Computed values

According to r2SCAN+rVV10, one Ar atom in amorphous hydrogenated silicon with 10 at.% hydrogen content (simulated as H12Si108) (at one cell's bottleneck, in a ring of 11 Si atoms, centred 1.8 Å from the nearest atom of the undisturbed glass, closest contact Ar to H 2.40 Å, at the transition state) (remark: a learned potential made the glass; bonds of the glass change) has a rigid-host harmonic ω_max of the guest of 240 cm-1 and a guest harm. vib. freq. (2nd highest, glass fixed) of 190 cm-1.
At the HSE06 on r2SCAN geometries level, a Ga atom (bonded to 5 O at 1.89 to 2.09 Å) in amorphous ternary oxide containing gallium and zinc in a mole ratio of 5 to 1 (defect-free, quenched sample 2) (remark: such values missed their lab check; a learned potential made the glass) shows a ⁷¹Ga quadrupole coupling constant (C_Q) of -19.3 MHz.